Simulation summary

| Formula | System | Method | Remark | Base-10 logarithm of the product desorption rate constant in s⁻¹ at 250 °C |
|---|---|---|---|---|
| methylated amorphous SiO2 with 2.8 Si-CH3/nm² and 1.4 OH/nm² (model of SiOCH) | reaction O-H* + GeH4 → O-GeH3* + H2, 1.45 nm² slab cell, gas phase at 10 Pa | transition-state theory on HSE06-D3(BJ)//r2SCAN+rVV10 | not checked against measurements; one patch of a glass that a learned potential made; the slab may have a lower form | 12.3 |